DFT results

Compound & Symmetry & System & Method & Inverse hole lifetime due to polar phonons in the impurity-free crystal at 600 K [per ps] & Seebeck coefficient calculated with AMSET at 600 K and a hole concentration of 10¹⁹ cm⁻³ [μV K⁻¹] \\
\hline
PtGeTe & Pca2$_1$ & temperature: 600, bands: hse06, carriers: holes, doping: 19 & AMSET without the carriers' screening of phonons (r2SCAN's bands fitted to HSE06's, with spin-orbit coupling) & 20.8 & 322 \\